Formula & Case & Theory & Remark & Change in zero-point energy on sublimation [kJ/mol] \\
\hline
sublimation of solid BiI3 to gaseous BiI3 & layered solid with R-3 symmetry and 2 formula units per primitive unit cell & rev-vdW-DF2 & this method missed its lab check on differences between like compounds & -1.2 \\
bulk solid Os(C5H5)2 & molecular crystal, space group Pnma, 4 formula units per primitive cell, hypothetical packing copied from the Ru analogue & rev-vdW-DF2 & this method missed its lab check on differences between like compounds & -4.2 \\
sublimation of solid Rh4F20 to gaseous Rh4F20 & crystal of discrete molecules packed in P21/c, 2 f.u. in the primitive cell & rev-vdW-DF2 & this method missed its lab check on differences between like compounds; a free molecule has an imaginary mode; a free molecule's electronic state is unsure & -3.0 \\
sublimation 1/2 Zr2(thd)2(OiPr)6(s) → ZrC20H40O5(g) & molecular crystal, space group P-1, 1 formula unit per primitive cell, an ordered model of a disordered crystal & rev-vdW-DF2 & this method missed its lab check on differences between like compounds & -5.5 \\